DFT results

Compound	Functional	Result
Zr3Si5 on Si, 1/3 B in plane 2, doped to 3 × 10²⁰ cm⁻³	PBEsol	ideal work of adhesion 2.99 J m⁻²
Re (10-12) twin with W	our DFT code (PBE)	ideal work of adhesion 6.08 J m⁻²; GB embrittlement potency 0.082 eV per solute; weakest-bound solute segregation energy -0.300 eV; grain boundary excess volume per unit area 0.470 Å
high-k/metal gate stack of ZrN, 1.8 nm HfO$_2$ and 0.7 nm interfacial SiO$_2$ with 2 Zr at the cap plane, 3 atom(s) missing from the O plane and 4 missing from the contact plane	PBE	ideal work of adhesion 8.71 J m⁻²
Ir Σ5(210) with Hf and Zr	PBE	ideal work of adhesion 4.91 J m⁻²; segregation energy E$_{seg}$ -1.24 eV per solute; GB embrittlement potency -0.287 eV per solute; weakest-bound solute segregation energy -1.22 eV
junction between iridium and the (110) face of GaAs	PBEsol	ideal work of adhesion 4.99 J m⁻²; Fermi-level pinning slope S 0.10
type-B NiSi$_2$/Si interface at a doping concentration of 3 × 10²⁰ cm⁻³	PBEsol	ideal work of adhesion 2.65 J m⁻²
Sc$_3$Si$_5$/Si (Ca first, B fraction 3/3 in plane 2, doping 3 × 10²⁰ cm⁻³)	PBEsol	ideal work of adhesion 2.26 J m⁻²; depth of the Fermi level in the slab's own bands 0.026 eV
iridium Σ5(310) tilt boundary with boron and zirconium impurities	our DFT code (PBE)	ideal work of adhesion 4.71 J m⁻²; segregation energy E$_{seg}$ -1.52 eV per solute; GB embrittlement potency -0.141 eV per solute
Re Σ7(21$\bar{3}$0) grain boundary with B and C solutes	PBE	ideal work of adhesion 5.13 J m⁻²; GB embrittlement potency -0.411 eV per solute; weakest-bound solute segregation energy -0.354 eV; grain boundary excess volume per unit area 0.299 Å
HfN on 2.2 nm HfO2 and 0.7 nm SiO2, oxygen plane with 2 C and 1 N	PBEsol	ideal work of adhesion 8.81 J m⁻²
Y3Si5 on Si, La first, 2/3 Ga in plane 1, doped to 2.5 × 10²⁰ cm⁻³	our DFT code (LDA)	ideal work of adhesion 2.60 J m⁻²; depth of the Fermi level in the slab's own bands 0.00 eV; log10 specific contact resistivity, n-type -9.12 Ω cm²; log₁₀(p-type contact resistivity ρ$_c$) -8.82 Ω cm²
TiN/HfO$_2$ (2.1 nm)/SiO$_2$ (0.5 nm) stack with 1 Al and 2 Zr in the cap plane, 3 vacancies in the oxygen plane, 4 vacancies in the contact plane and 1 C in the second plane	PBEsol rigid separation	ideal work of adhesion 9.42 J m⁻²
TaC on 1.8 nm HfO2 and 0.7 nm SiO2, cap plane with 1 Ti, oxygen plane with 2 N	PBEsol rigid separation	ideal work of adhesion 6.16 J m⁻²
NbN/2.5 nm HfO$_2$/0.4 nm SiO$_2$ gate stack with 3 N in the O layer and 4 Pt in the contact atomic layer	PBE	ideal work of adhesion 2.70 J m⁻²
CoSi$_2$–Si junction (type A, Ni layer first, doping density N = 3 × 10²⁰ cm⁻³)	PBE	ideal work of adhesion 2.37 J m⁻²
MoC on 1.8 nm HfO2 and 0.4 nm SiO2, cap plane with 2 Al, oxygen plane with 1 N	PBEsol	ideal work of adhesion 6.57 J m⁻²
Al/ZnS stack on (110) silicon (ZnS thickness: 1 atomic layers)	PBEsol	ideal work of adhesion 1.58 J m⁻²
TiC on 2.8 nm HfO2 and 0.6 nm SiO2, oxygen plane with 3 vacant, contact plane with 4 vacant	PBE	ideal work of adhesion 8.67 J m⁻²
W Σ5(310) STGB with B segregation	VASP (PBEsol)	ideal work of adhesion 6.38 J m⁻²; GB embrittlement potency -0.967 eV per solute; weakest-bound solute segregation energy -4.62 eV; grain boundary excess volume per unit area 0.401 Å
Ag/InP(110) interface with an interlayer of 2 atomic layers of MgS	PBEsol	ideal work of adhesion 1.14 J m⁻²
type-A epitaxial PtSi$_2$ on 2.5 × 10²⁰ cm⁻³ doped Si	PBEsol	ideal work of adhesion 2.35 J m⁻²; depth of the Fermi level in the slab's own bands 0.00 eV
NbC/HfO$_2$/SiO$_2$ structure (t_HfO$_2$ = 2.2 nm, t_SiO$_2$ = 0.4 nm) whose cap, oxygen, contact and second planes respectively contain 1 Al, 3 vacant site(s), 4 vacant site(s) and 2 N	PBEsol rigid separation	ideal work of adhesion 8.52 J m⁻²
IrSi2 on Si, type A, doped to 2.5 × 10²⁰ cm⁻³	our DFT code (PBE)	ideal work of adhesion 2.16 J m⁻²; depth of the Fermi level in the slab's own bands 0.00 eV; log₁₀(p-type contact resistivity ρ$_c$) -8.34 Ω cm²
Σ5(210) grain boundary of gold doped with two calcium atoms	our DFT code (PBE)	ideal work of adhesion 1.75 J m⁻²; segregation energy E$_{seg}$ -0.740 eV per solute; grain boundary excess volume per unit area 1.74 Å